Relaxed structures from a DFT study of interstitial O near the interface of HfO2 on Si(001)

They can include metastable forms and reference structures, such as a clean host or a free molecule. Learned potentials proposed many of the starting structures, and made any amorphous part.

A periodic cell (H4Hf39O91Si104), relaxed in r2SCAN:
238
Lattice="10.8885 0 0 0 10.8885 0 -0.3885 -0.5417 31.6355" pbc="T T T"
O 1.32 9.357 0.152
O 1.184 4.15 0.269
Si 7.636 8.384 0.386
Si 0.152 10.49 0.393
Si 5.353 10.707 0.421
Si 2.401 3.08 0.536
Si 10.865 5.197 0.644
Si 7.438 3.186 0.725
Si 5.821 4.98 0.719
Si 2.383 8.226 0.677
Si 1.226 1.324 1.667
Si 9.318 9.489 1.685
Si 6.524 1.344 1.826
Si 9.294 4.037 1.913
Si 3.964 4.119 1.919
Si 6.685 6.802 1.891
Si 3.915 9.509 1.869
Si 1.129 6.758 1.958
Si 8.001 -0.007 3.095
Si 10.716 2.615 3.13
Si 2.54 0.028 3.162
Si 5.27 8.137 3.215
Si 10.616 8.164 3.188
Si 5.207 2.668 3.267
Si 2.575 5.456 3.258
Si 8.042 5.48 3.284
Si 9.339 1.319 4.522
Si 1.177 4.032 4.514
Si 1.141 9.539 4.503
Si 6.651 9.532 4.511
Si 3.86 1.331 4.612
Si 6.613 4.076 4.556
Si 3.894 6.823 4.604
Si 9.368 6.82 4.64
Si 5.276 -0.024 5.901
Si 10.682 -0.019 5.902
Si 2.511 2.714 5.934
Si 7.99 2.704 5.887
Si 5.25 5.435 5.926
Si 10.744 5.416 5.912
Si 2.501 8.187 5.9
Si 7.97 8.186 5.926
Si 9.349 4.07 7.246
Si 3.889 9.521 7.25
Si 1.141 1.353 7.264
Si 6.623 1.351 7.268
Si 3.883 4.082 7.289
Si 1.183 6.798 7.286
Si 6.608 6.814 7.263
Si 9.33 9.527 7.293
Si 2.528 0.001 8.589
Si 5.261 2.72 8.628
Si 10.69 2.721 8.626
Si 7.987 5.447 8.582
Si 5.231 8.156 8.617
Si 10.688 8.155 8.637
Si 7.971 -0.002 8.655
Si 2.535 5.444 8.663
Si 3.86 1.363 9.96
Si 9.341 1.376 9.999
Si 1.151 4.074 10.008
Si 6.646 4.104 9.958
Si 3.912 6.801 10.014
Si 9.316 6.784 9.983
Si 1.184 9.536 9.959
Si 6.572 9.516 9.989
Si 5.203 0.018 11.325
Si 10.735 0.022 11.325
Si 8.004 2.775 11.339
Si 7.914 8.114 11.328
Si 2.532 8.184 11.326
Si 2.519 2.705 11.357
Si 5.287 5.42 11.351
Si 10.67 5.436 11.361
Si 6.561 1.448 12.607
Si 9.315 9.521 12.558
Si 3.92 4.047 12.687
Si 1.178 6.808 12.658
Si 3.842 9.562 12.712
Si 1.167 1.377 12.773
Si 9.345 4.094 12.795
Si 6.598 6.757 12.779
Si 7.967 0.07 13.803
Si 10.639 8.167 13.924
Si 2.58 5.439 13.987
Si 5.194 8.184 14.034
Si 5.243 2.705 14.114
Si 2.512 0.016 14.156
Si -0.12 2.782 14.184
Si 7.964 5.401 14.204
Si 6.671 9.601 15.143
Si 9.223 1.362 15.287
Si 9.456 6.777 15.407
Si 3.705 6.953 15.393
Si 1.025 9.512 15.363
Si 3.96 1.297 15.547
Si 1.364 4.147 15.53
Si 6.593 3.994 15.589
Si 8.091 8.338 16.437
Si 10.268 -0.245 16.547
O 4.49 6.248 16.649
Si 1.874 7.759 16.593
Si 5.547 -0.023 16.749
Si 0.342 5.908 16.723
Si 7.674 2.285 16.778
Si 2.956 2.94 16.911
O 9.138 9.509 17.187
O 6.624 1.108 17.324
Si 5.295 5.003 17.288
O 6.993 7.627 17.358
O 4.138 3.854 17.724
O 10.589 0.406 18.023
H 8.359 2.847 17.969
H 2.309 8.151 17.952
O 5.008 9.882 17.959
O 2.295 2.258 18.228
O 0.015 5.429 18.23
O 5.961 5.562 18.651
Hf 6.016 7.96 19.078
Hf 9.25 10.205 19.315
O 7.746 8.951 19.43
Hf 1.016 1.357 19.469
O 1.695 10.255 19.545
O 3.948 7.836 19.581
Hf 3.703 9.963 19.701
O 10.605 2.806 19.788
O 8.111 0.872 19.892
O 4.353 1.03 19.933
O 8.642 6.128 19.894
Hf 10.166 4.825 19.973
O 6.02 2.955 20.104
Hf 3.989 3.136 20.232
O 10.152 8.715 20.295
O 2.521 4.526 20.491
Hf 6.893 4.914 20.502
O 5.515 9.683 20.616
O 8.56 3.745 20.687
O 10.51 0.342 20.792
Hf 6.278 0.866 20.791
O 6.566 7.098 20.787
O 2.121 1.944 21.068
O 4.855 5.026 21.089
Hf 3.365 6.58 21.152
Hf 8.441 7.821 21.196
Hf 9.244 1.973 21.402
Hf 0.887 9.546 21.481
O 0.384 5.249 21.554
O 1.55 7.614 21.588
O 2.976 10.04 21.636
O 7.648 9.879 21.898
O 7.346 1.904 22.211
O 4.071 2.852 22.27
Hf 1.7 3.777 22.297
O 4.447 7.641 22.339
O 9.168 6.313 22.45
O -0.184 2.796 22.567
O 6.935 4.897 22.556
O 5.268 0.433 22.65
Hf 3.225 0.833 22.751
O 10.197 8.702 22.837
Hf 5.733 9.08 22.76
O 3.058 5.412 22.947
Hf 0.191 6.736 23.014
O 1.096 -0.28 23.273
Hf 5.04 4.505 23.251
O 7.452 7.945 23.268
O 9.267 0.743 23.405
O 2.07 2.227 23.694
Hf 8.649 9.738 23.727
Hf 7.866 5.992 24.044
Hf 0.241 1.454 24.104
Hf 6.805 1.467 24.116
O 0.891 5.018 24.075
O 5.995 3.222 24.45
O 1.66 7.711 24.354
O 6.71 10.337 24.443
O 3.328 -0.281 24.499
O 5.747 5.978 24.535
O 5.002 8.573 24.761
O 9.969 6.642 24.86
Hf 2.644 5.979 24.965
O 3.685 4.225 25.104
O 8.577 4.403 25.232
Hf 1.684 9.558 25.277
O 5.152 1.304 25.603
O 0.279 2.843 25.552
O 8.897 9.599 25.716
O 0.76 0.383 25.81
O 8.028 1.499 25.772
Hf 10.548 4.787 25.783
O 7.68 7.026 25.867
Hf 4.805 10.25 25.907
Hf 5.702 7.24 26.11
Hf 4.422 2.977 26.407
O 3.686 6.827 26.499
O 1.441 5.648 26.564
Hf 9.441 7.756 26.587
O 0.38 8.692 26.746
O 3.077 9.474 26.8
Hf 7.829 3.274 26.86
O 5.969 4.176 26.91
O 6.257 9.184 27.063
Hf 8.039 -0.152 27.319
O 2.545 2.679 27.347
Hf 0.512 1.814 27.372
O 9.805 3.368 27.371
O 9.925 5.977 27.526
O 4.521 0.309 27.949
O 9.848 0.485 27.868
O 7.118 1.682 28.02
Hf 2.367 6.667 28.133
O 6.146 6.72 28.124
O 8.927 8.889 28.227
O 1.46 0.213 28.566
O 3.708 5.281 28.678
Hf -0.045 9.713 28.702
O 4.763 2.94 28.782
O 7.854 4.307 28.754
Hf 3.146 9.926 28.824
Hf 5.888 4.878 28.89
Hf 10.127 4.616 29.03
O 1.662 8.458 29.019
O 0.567 2.968 29.098
O 6.961 -0.457 29.204
Hf 2.543 3.614 29.155
O 1.235 5.362 29.197
O 4.391 8.418 29.243
Hf 6.374 8.469 29.184
Hf 5.662 1.153 29.283
O 7.497 7.354 30.5
O 10.206 10.258 30.514
O 4.422 -0.047 30.637
O 2.793 2.431 30.751
O 5.365 4.876 30.801
H 7.262 2.31 30.88
O 9.775 5.134 30.911
H 2.652 7.002 31.163
O 6.082 9.015 31.582

A periodic cell (H4Hf39O91Si104, charge -2), relaxed in r2SCAN:
238
Lattice="10.8885 0 0 0 10.8885 0 -0.3885 -0.5417 31.6355" pbc="T T T"
O 1.32 9.315 0.161
O 1.212 4.131 0.254
Si 7.627 8.345 0.38
Si 0.163 10.456 0.427
Si 5.341 10.678 0.441
Si 2.418 3.047 0.543
Si 7.442 3.147 0.742
Si 5.827 4.942 0.743
Si -0.002 5.16 0.674
Si 2.385 8.191 0.704
Si 1.251 1.285 1.688
Si 9.322 9.437 1.692
Si 6.538 1.295 1.841
Si 9.318 3.985 1.925
Si 3.98 4.066 1.94
Si 6.704 6.761 1.905
Si 3.926 9.465 1.895
Si 1.15 6.712 1.993
Si 10.735 2.564 3.148
Si 8.019 10.828 3.108
Si 2.559 -0.015 3.186
Si 5.288 8.085 3.234
Si 10.625 8.114 3.205
Si 5.224 2.611 3.285
Si 2.599 5.403 3.284
Si 8.069 5.434 3.292
Si 9.37 1.255 4.542
Si 1.203 3.971 4.538
Si 1.163 9.482 4.523
Si 6.677 9.474 4.532
Si 3.888 1.273 4.643
Si 6.646 4.017 4.566
Si 3.929 6.76 4.636
Si 9.395 6.761 4.667
Si 5.303 -0.086 5.917
Si 10.709 -0.08 5.921
Si 8.026 2.637 5.892
Si 5.292 5.37 5.938
Si 10.772 5.356 5.924
Si 2.532 8.125 5.911
Si 7.998 8.12 5.941
Si 2.542 2.651 5.954
Si 1.179 1.28 7.285
Si 6.664 1.281 7.279
Si 3.933 4.009 7.303
Si 9.388 3.995 7.257
Si 1.222 6.727 7.299
Si 6.648 6.742 7.287
Si 3.925 9.452 7.269
Si 9.368 9.454 7.308
Si 2.569 -0.074 8.6
Si 8.011 -0.075 8.648
Si 5.297 2.632 8.631
Si 10.727 2.65 8.623
Si 8.037 5.374 8.586
Si 5.266 8.079 8.62
Si 10.73 8.079 8.638
Si 2.595 5.379 8.653
Si 3.913 1.265 9.983
Si 9.387 1.292 9.991
Si 1.222 3.994 9.984
Si 6.677 4.03 9.95
Si 3.95 6.734 10.03
Si 9.38 6.696 9.992
Si 1.232 9.447 9.975
Si 6.622 9.431 9.986
Si -0.112 -0.063 11.309
Si 5.245 -0.104 11.33
Si 2.575 2.627 11.343
Si 8.045 2.689 11.296
Si 5.321 5.346 11.335
Si -0.103 5.366 11.328
Si 7.965 8.024 11.304
Si 2.578 8.107 11.355
Si 9.37 9.418 12.541
Si 6.608 1.347 12.567
Si 3.956 3.981 12.685
Si 9.461 3.99 12.685
Si 1.256 6.718 12.714
Si 1.241 1.27 12.75
Si 6.648 6.669 12.76
Si 3.909 9.442 12.779
Si 7.995 -0.05 13.742
Si 10.692 8.099 13.926
Si 5.285 2.613 14.036
Si 8.111 5.31 14.046
Si -0.081 2.669 14.105
Si 2.659 5.348 14.059
Si 5.243 8.016 14.113
Si 2.58 -0.057 14.178
Si 6.68 9.54 15.134
Si 9.325 1.187 15.193
Si 6.835 3.809 15.344
Si 9.451 6.729 15.379
Si 1.131 9.383 15.396
Si 1.308 4.062 15.495
Si 3.995 1.31 15.563
Si 3.879 6.7 15.605
Si 8.096 8.301 16.442
O 6.231 4.756 16.542
Si 10.352 10.532 16.54
Si 1.96 7.588 16.62
Si 5.574 -0.036 16.718
Si 7.806 2.146 16.654
Si 0.314 5.841 16.678
Si 2.912 2.98 16.886
O 9.183 9.447 17.21
O 6.717 1.037 17.285
Si 4.95 5.363 17.286
O 6.984 7.666 17.417
O 3.949 4.066 17.693
H 8.455 2.789 17.826
O 10.577 0.424 17.995
H 2.192 8.008 18.023
O 5.003 9.922 17.982
O -0.066 5.425 18.206
O 2.311 2.301 18.255
O 5.483 5.956 18.707
Hf 5.935 8.088 19.071
Hf 9.2 10.278 19.287
Hf 0.949 1.443 19.44
O 7.691 9.05 19.451
O 3.845 8.008 19.64
O 1.641 10.348 19.554
Hf 3.645 10.086 19.7
O 10.533 2.891 19.787
O 8.052 0.948 19.899
O 4.315 1.147 19.942
O 8.53 6.219 19.878
Hf 10.069 4.918 19.954
O 5.942 3.111 20.06
Hf 3.91 3.243 20.195
O 10.093 8.807 20.305
O 2.46 4.636 20.49
Hf 6.79 5.044 20.502
O 5.455 9.815 20.648
O 8.464 3.838 20.658
O 10.451 0.433 20.783
Hf 6.219 0.968 20.791
O 6.487 7.233 20.821
O 2.05 2.04 21.053
O 4.785 5.132 21.133
Hf 3.313 6.692 21.156
Hf 8.365 7.929 21.202
Hf 9.18 2.071 21.376
O 0.306 5.332 21.54
Hf 0.829 9.643 21.48
O 1.486 7.706 21.602
O 2.917 10.151 21.64
O 7.594 9.953 21.923
O 7.288 2.006 22.203
O 4.003 2.945 22.247
Hf 1.632 3.868 22.277
O 9.107 6.406 22.444
O 4.372 7.743 22.373
O 6.88 4.985 22.535
O -0.256 2.88 22.565
O 5.221 0.544 22.669
Hf 3.176 0.936 22.751
Hf 5.681 9.168 22.768
O 10.145 8.79 22.855
O 2.988 5.497 22.956
Hf 0.131 6.817 23.01
O 1.038 -0.19 23.276
Hf 4.972 4.587 23.25
O 7.399 8.025 23.296
O 9.19 0.83 23.427
O 2.007 2.322 23.683
Hf 8.597 9.813 23.748
Hf 7.817 6.066 24.049
Hf 0.18 1.54 24.098
Hf 6.769 1.543 24.116
O 0.827 5.099 24.077
O 5.93 3.285 24.421
O 1.609 7.791 24.362
O 3.284 -0.181 24.507
O 5.71 6.048 24.539
O 6.648 10.416 24.451
O 4.95 8.648 24.78
O 9.913 6.713 24.863
Hf 2.585 6.056 24.973
O 3.641 4.307 25.115
O 8.527 4.469 25.247
Hf 1.639 9.638 25.282
O 5.124 1.383 25.645
O 0.235 2.918 25.556
O 8.829 9.665 25.736
O 0.703 0.46 25.806
O 7.974 1.564 25.796
Hf 10.501 4.861 25.795
O 7.636 7.09 25.879
Hf 4.758 10.326 25.925
Hf 5.66 7.312 26.124
Hf 4.382 3.056 26.424
O 3.646 6.888 26.507
O 1.397 5.723 26.577
Hf 9.397 7.822 26.601
O 0.324 8.775 26.733
O 3.028 9.552 26.803
Hf 7.8 3.325 26.891
O 5.948 4.23 26.918
O 6.204 9.241 27.08
Hf 7.993 -0.099 27.353
Hf 0.473 1.875 27.377
O 2.505 2.739 27.358
O 9.779 3.434 27.384
O 9.881 6.046 27.542
O 9.806 0.551 27.889
O 4.488 0.349 27.984
O 7.091 1.732 28.065
O 6.105 6.766 28.132
Hf 2.364 6.722 28.163
O 8.891 8.951 28.242
O 1.426 0.268 28.563
O 3.688 5.313 28.69
Hf -0.08 9.771 28.714
O 4.735 2.979 28.77
O 7.828 4.358 28.773
Hf 5.862 4.923 28.915
Hf 3.108 9.977 28.85
O 1.614 8.51 29.01
O 0.536 3.017 29.11
Hf 10.108 4.674 29.052
O 6.914 -0.423 29.223
Hf 2.512 3.649 29.183
O 1.214 5.411 29.203
O 4.309 8.413 29.206
Hf 6.31 8.502 29.22
Hf 5.628 1.198 29.327
O 7.459 7.337 30.472
O 10.222 10.255 30.543
O 4.399 -0.072 30.646
O 2.792 2.415 30.733
O 5.351 4.851 30.818
H 7.236 2.278 30.883
O 9.789 5.125 30.944
H 2.644 6.982 31.17
O 6.056 8.978 31.548

A periodic cell (H4Hf39O91Si104, charge -2), relaxed in r2SCAN:
238
Lattice="10.8885 0 0 0 10.8885 0 -0.3885 -0.5417 31.6355" pbc="T T T"
O 1.323 9.315 0.159
O 1.208 4.129 0.259
Si 7.631 8.347 0.382
Si 0.163 10.453 0.424
Si 5.346 10.679 0.44
Si 2.413 3.044 0.548
Si 7.443 3.146 0.742
Si 5.83 4.942 0.739
Si -0.007 5.158 0.674
Si 2.387 8.188 0.701
Si 1.247 1.282 1.689
Si 9.324 9.438 1.696
Si 6.539 1.296 1.844
Si 9.314 3.985 1.93
Si 3.981 4.066 1.939
Si 6.704 6.76 1.903
Si 3.929 9.462 1.891
Si 1.149 6.712 1.99
Si 8.021 10.83 3.112
Si 2.558 -0.02 3.184
Si 10.733 2.562 3.151
Si 5.288 8.084 3.233
Si 10.627 8.114 3.208
Si 5.224 2.614 3.288
Si 2.599 5.404 3.283
Si 8.064 5.435 3.297
Si 9.369 1.257 4.55
Si 1.203 3.971 4.538
Si 1.164 9.482 4.527
Si 6.677 9.474 4.531
Si 3.887 1.268 4.638
Si 6.642 4.019 4.576
Si 3.929 6.761 4.638
Si 9.395 6.761 4.667
Si 5.304 -0.086 5.915
Si 10.71 -0.078 5.926
Si 2.539 2.644 5.946
Si 8.024 2.641 5.901
Si 10.772 5.357 5.925
Si 2.534 8.124 5.916
Si 8 8.123 5.941
Si 5.286 5.373 5.95
Si 1.179 1.286 7.29
Si 6.659 1.28 7.282
Si 3.92 3.999 7.302
Si 9.387 4.004 7.265
Si 1.221 6.726 7.303
Si 6.654 6.748 7.29
Si 3.93 9.451 7.271
Si 9.368 9.456 7.311
Si 2.573 -0.069 8.597
Si 5.296 2.636 8.635
Si 10.727 2.655 8.631
Si 8.038 5.386 8.598
Si 5.272 8.081 8.624
Si 10.728 8.079 8.641
Si 8.009 -0.071 8.652
Si 2.575 5.358 8.654
Si 3.908 1.275 9.986
Si 9.383 1.301 9.993
Si 1.195 3.999 10.021
Si 6.681 4.033 9.954
Si 3.96 6.698 10
Si 9.383 6.705 10.014
Si 6.627 9.439 9.996
Si 1.235 9.452 9.963
Si -0.106 -0.051 11.291
Si 5.256 -0.082 11.328
Si 8.046 2.704 11.306
Si 5.324 5.336 11.344
Si 7.971 8.038 11.327
Si 2.581 8.061 11.289
Si 2.562 2.627 11.357
Si 10.747 5.367 11.388
Si 9.388 9.45 12.546
Si 6.609 1.383 12.58
Si 3.956 3.973 12.699
Si 1.276 6.725 12.71
Si 3.923 9.376 12.678
Si 1.218 1.273 12.755
Si 9.391 4.008 12.775
Si 6.652 6.663 12.769
Si 8.031 0.012 13.742
Si 10.714 8.11 13.91
Si 2.566 -0.18 14.034
Si 5.296 2.629 14.077
Si -0.092 2.679 14.147
Si 2.689 5.378 14.063
Si 5.258 8.033 14.077
Si 8.007 5.312 14.179
Si 6.764 9.516 15.077
Si 9.253 1.284 15.264
Si 4.083 1.021 15.35
Si 9.486 6.737 15.363
Si 1.13 9.394 15.386
Si 1.284 4.139 15.491
Si 6.582 3.974 15.588
Si 3.955 6.711 15.599
Si 8.176 8.318 16.402
O 3.174 1.78 16.494
Si 10.358 10.599 16.534
Si 2.005 7.607 16.614
Si 5.638 -0.138 16.675
Si 7.681 2.24 16.735
Si 0.326 5.891 16.699
Si 2.729 3.204 17.097
Si 5.169 5.226 17.083
O 9.213 9.479 17.2
O 6.646 1.043 17.292
O 7.048 7.65 17.331
O 4.014 4.116 17.634
H 8.376 2.776 17.935
O 5.039 9.846 17.948
O 10.601 0.449 18.008
H 2.218 8.06 18.01
O -0.037 5.427 18.217
O 5.768 5.791 18.518
O 2.22 2.738 18.575
Hf 5.979 8.02 18.979
Hf 9.201 10.269 19.285
O 7.692 9.024 19.404
Hf 0.956 1.44 19.484
O 1.668 10.354 19.546
O 3.908 7.927 19.593
Hf 3.678 10.038 19.688
O 10.502 2.854 19.811
O 8.042 0.926 19.896
O 4.259 1.126 19.889
O 8.565 6.195 19.866
O 5.911 3.062 20.043
Hf 10.087 4.891 19.96
Hf 3.855 3.247 20.187
O 10.085 8.799 20.313
Hf 6.796 5.013 20.435
O 8.456 3.82 20.65
O 2.437 4.662 20.559
O 5.467 9.824 20.637
O 6.492 7.183 20.737
O 10.456 0.418 20.789
Hf 6.187 1.003 20.753
O 4.784 5.122 21.046
O 2.023 2.009 21.119
Hf 3.321 6.68 21.151
Hf 8.347 7.903 21.178
Hf 9.175 2.053 21.382
Hf 0.841 9.63 21.478
O 0.283 5.313 21.568
O 1.491 7.691 21.59
O 2.934 10.118 21.631
O 7.618 9.909 21.901
O 7.279 1.996 22.186
O 3.984 2.951 22.24
Hf 1.631 3.868 22.326
O 4.408 7.731 22.348
O 9.107 6.417 22.444
O 6.867 5.002 22.497
O 5.21 0.554 22.644
O -0.265 2.87 22.582
Hf 3.159 0.924 22.747
Hf 5.679 9.184 22.75
O 10.177 8.792 22.877
O 3.023 5.502 22.968
Hf 0.133 6.814 23.012
Hf 4.987 4.579 23.222
O 1.057 -0.185 23.259
O 7.378 8.005 23.273
O 9.184 0.811 23.418
O 2.011 2.309 23.718
Hf 8.598 9.791 23.732
Hf 7.808 6.054 24.031
Hf 0.177 1.526 24.1
Hf 6.765 1.534 24.098
O 0.846 5.09 24.081
O 5.947 3.284 24.391
O 1.621 7.779 24.362
O 6.641 10.404 24.423
O 3.284 -0.201 24.502
O 5.704 6.031 24.535
O 4.945 8.637 24.775
O 9.92 6.699 24.861
Hf 2.603 6.045 24.977
O 3.641 4.288 25.12
O 8.527 4.46 25.237
Hf 1.642 9.624 25.281
O 5.118 1.38 25.624
O 0.226 2.905 25.558
O 8.822 9.653 25.726
O 0.698 0.443 25.804
O 7.967 1.551 25.785
Hf 10.499 4.851 25.793
O 7.636 7.082 25.86
Hf 4.758 10.318 25.914
Hf 5.661 7.305 26.113
Hf 4.366 3.036 26.43
O 3.651 6.878 26.516
O 1.397 5.713 26.575
Hf 9.393 7.812 26.592
O 0.323 8.76 26.733
O 3.029 9.541 26.8
Hf 7.791 3.316 26.875
O 5.936 4.213 26.911
O 6.21 9.239 27.069
Hf 7.989 -0.107 27.342
Hf 0.465 1.863 27.377
O 2.493 2.727 27.364
O 9.768 3.423 27.38
O 9.876 6.034 27.535
O 9.803 0.536 27.885
O 4.484 0.349 27.973
O 7.087 1.725 28.053
O 6.106 6.76 28.125
Hf 2.349 6.707 28.159
O 8.885 8.937 28.236
O 1.422 0.257 28.561
O 3.676 5.305 28.697
Hf -0.082 9.758 28.71
O 4.727 2.972 28.772
O 7.821 4.352 28.763
Hf 3.111 9.968 28.843
Hf 5.853 4.915 28.905
Hf 10.09 4.662 29.048
O 1.619 8.5 29.007
O 0.522 3.006 29.11
O 6.916 -0.426 29.215
Hf 2.498 3.64 29.186
O 1.2 5.399 29.202
O 4.328 8.424 29.214
Hf 6.326 8.496 29.213
Hf 5.627 1.192 29.318
O 7.468 7.338 30.476
O 10.218 10.243 30.539
O 4.405 -0.065 30.647
O 2.782 2.41 30.736
O 5.359 4.849 30.813
H 7.238 2.272 30.884
O 9.781 5.115 30.943
H 2.643 6.977 31.168
O 6.065 8.982 31.55

A periodic cell (H4Hf39O91Si104, charge +1, net moment 1 μB), relaxed in r2SCAN:
238
Lattice="10.8885 0 0 0 10.8885 0 -0.3885 -0.5417 31.6355" pbc="T T T"
O 1.322 9.358 0.155
O 1.183 4.149 0.277
Si 7.64 8.387 0.385
Si 0.154 10.49 0.389
Si 5.359 10.712 0.419
Si 2.403 3.08 0.533
Si 10.864 5.197 0.641
Si 7.443 3.189 0.722
Si 5.825 4.98 0.716
Si 2.387 8.226 0.67
Si 1.228 1.324 1.661
Si 9.322 9.491 1.684
Si 6.528 1.348 1.824
Si 9.294 4.038 1.912
Si 3.967 4.119 1.915
Si 6.688 6.803 1.888
Si 3.919 9.511 1.863
Si 1.132 6.759 1.951
Si 8.004 -0.006 3.092
Si 10.719 2.615 3.125
Si 2.542 0.028 3.156
Si 5.272 8.138 3.21
Si 10.62 8.165 3.184
Si 5.211 2.67 3.264
Si 2.577 5.457 3.253
Si 8.043 5.481 3.282
Si 9.341 1.322 4.515
Si 1.177 4.034 4.504
Si 1.143 9.541 4.495
Si 6.651 9.535 4.503
Si 3.861 1.333 4.602
Si 6.614 4.079 4.552
Si 3.895 6.826 4.596
Si 9.369 6.823 4.633
Si 5.276 -0.023 5.897
Si 10.683 -0.018 5.9
Si 2.511 2.716 5.929
Si 7.992 2.705 5.885
Si 5.25 5.438 5.923
Si 10.745 5.417 5.907
Si 2.502 8.189 5.897
Si 7.97 8.188 5.923
Si 9.349 4.074 7.238
Si 3.888 9.525 7.242
Si 1.141 1.358 7.255
Si 6.622 1.355 7.26
Si 3.88 4.086 7.279
Si 1.181 6.801 7.277
Si 6.607 6.818 7.255
Si 9.328 9.531 7.285
Si 2.527 0.004 8.588
Si 5.259 2.724 8.625
Si 10.691 2.725 8.624
Si 7.985 5.449 8.582
Si 5.23 8.16 8.614
Si 10.686 8.158 8.635
Si 7.969 0.002 8.655
Si 2.533 5.446 8.662
Si 3.856 1.37 9.952
Si 9.339 1.383 9.99
Si 1.149 4.079 10.002
Si 6.639 4.109 9.951
Si 3.908 6.806 10.004
Si 9.313 6.788 9.976
Si 1.179 9.541 9.951
Si 6.568 9.521 9.983
Si 5.199 0.023 11.327
Si 10.731 0.028 11.325
Si 8.001 2.781 11.339
Si 7.91 8.118 11.332
Si 2.526 8.188 11.323
Si 2.517 2.708 11.361
Si 5.281 5.427 11.35
Si 10.665 5.44 11.365
Si 6.557 1.453 12.6
Si 9.316 9.522 12.552
Si 3.919 4.052 12.682
Si 1.178 6.809 12.652
Si 3.835 9.566 12.705
Si 1.163 1.379 12.768
Si 9.34 4.098 12.791
Si 6.594 6.759 12.775
Si 7.967 0.073 13.812
Si 10.638 8.172 13.93
Si 2.575 5.442 13.991
Si 5.184 8.186 14.036
Si 5.249 2.714 14.117
Si 2.506 0.016 14.159
Si -0.128 2.783 14.185
Si 7.953 5.402 14.21
Si 6.653 9.61 15.132
Si 9.22 1.368 15.293
Si 9.443 6.783 15.397
Si 3.697 6.955 15.401
Si 1.022 9.515 15.371
Si 3.957 1.308 15.524
Si 1.349 4.151 15.518
Si 6.59 3.999 15.6
Si 8.075 8.349 16.453
Si 10.262 -0.242 16.556
O 4.486 6.244 16.645
Si 1.87 7.764 16.604
Si 0.331 5.917 16.732
Si 5.538 -0.014 16.758
Si 7.675 2.291 16.789
Si 2.947 2.943 16.913
O 9.127 9.512 17.179
O 6.62 1.112 17.315
Si 5.286 5.005 17.3
O 6.97 7.632 17.349
O 4.126 3.854 17.715
O 4.987 9.89 17.945
O 10.581 0.401 18.029
H 8.358 2.847 17.982
H 2.306 8.146 17.965
O 2.269 2.234 18.195
O 0.011 5.422 18.227
O 5.952 5.564 18.657
Hf 6.014 7.951 19.103
Hf 9.249 10.203 19.329
O 7.752 8.938 19.422
Hf 1.017 1.356 19.481
O 1.692 10.252 19.544
O 3.947 7.833 19.581
Hf 3.7 9.963 19.709
O 10.603 2.803 19.787
O 8.11 0.872 19.89
O 4.359 1.027 19.93
O 8.639 6.12 19.889
Hf 10.163 4.821 19.984
O 6.03 2.953 20.102
Hf 4.002 3.133 20.266
O 10.157 8.709 20.295
O 2.529 4.521 20.497
Hf 6.897 4.906 20.516
O 5.523 9.672 20.603
O 8.565 3.742 20.703
O 10.51 0.339 20.796
Hf 6.28 0.855 20.795
O 6.57 7.091 20.8
O 2.13 1.945 21.068
O 4.861 5.018 21.102
Hf 3.364 6.575 21.16
Hf 8.449 7.819 21.203
Hf 9.244 1.966 21.414
Hf 0.889 9.539 21.486
O 0.388 5.247 21.554
O 1.554 7.609 21.591
O 2.978 10.035 21.636
O 7.658 9.871 21.889
O 7.342 1.896 22.214
O 4.088 2.837 22.288
Hf 1.697 3.776 22.305
O 4.448 7.641 22.339
O 9.171 6.307 22.446
O 5.267 0.413 22.648
O -0.182 2.794 22.568
O 6.941 4.888 22.564
Hf 3.225 0.821 22.765
O 10.199 8.697 22.835
Hf 5.739 9.072 22.765
O 3.062 5.407 22.951
Hf 0.193 6.733 23.019
O 1.101 -0.282 23.272
Hf 5.046 4.501 23.267
O 7.461 7.943 23.27
O 9.272 0.741 23.4
O 2.071 2.224 23.694
Hf 8.653 9.737 23.731
Hf 7.871 5.99 24.048
Hf 0.243 1.45 24.109
Hf 6.805 1.464 24.123
O 0.893 5.013 24.076
O 1.66 7.706 24.356
O 6.72 10.333 24.441
O 3.326 -0.289 24.505
O 6.008 3.224 24.468
O 5.751 5.979 24.535
O 5.008 8.572 24.76
O 9.969 6.639 24.859
Hf 2.646 5.975 24.969
O 3.69 4.222 25.107
O 8.581 4.401 25.231
Hf 1.683 9.55 25.285
O 5.148 1.299 25.594
O 0.282 2.839 25.554
O 8.908 9.597 25.716
O 0.76 0.376 25.812
O 8.034 1.496 25.77
Hf 10.55 4.782 25.784
O 7.682 7.023 25.87
Hf 4.806 10.247 25.911
Hf 5.704 7.238 26.113
Hf 4.425 2.973 26.411
O 3.687 6.827 26.5
O 1.442 5.642 26.564
Hf 9.441 7.752 26.59
O 0.385 8.683 26.756
O 3.08 9.468 26.805
Hf 7.827 3.276 26.856
O 5.967 4.181 26.912
O 6.262 9.185 27.061
Hf 8.043 -0.151 27.316
O 2.546 2.678 27.347
Hf 0.513 1.811 27.375
O 9.804 3.364 27.37
O 9.925 5.973 27.525
O 4.52 0.312 27.946
O 9.849 0.482 27.87
O 7.114 1.683 28.01
Hf 2.36 6.665 28.132
O 6.148 6.722 28.125
O 8.925 8.886 28.228
O 1.461 0.211 28.569
O 3.705 5.285 28.682
Hf -0.043 9.71 28.701
O 4.763 2.942 28.782
O 7.854 4.306 28.753
Hf 3.149 9.924 28.826
Hf 5.888 4.881 28.888
Hf 10.123 4.612 29.028
O 1.668 8.457 29.027
O 0.567 2.967 29.1
O 6.965 -0.452 29.204
Hf 2.543 3.616 29.152
O 1.231 5.361 29.199
Hf 6.388 8.473 29.18
Hf 5.662 1.155 29.278
O 4.407 8.433 29.255
O 7.504 7.356 30.503
O 10.204 10.255 30.514
O 4.428 -0.037 30.642
O 2.795 2.434 30.751
O 5.364 4.878 30.802
H 7.277 2.313 30.881
O 9.771 5.131 30.912
H 2.658 7.002 31.159
O 6.092 9.023 31.593
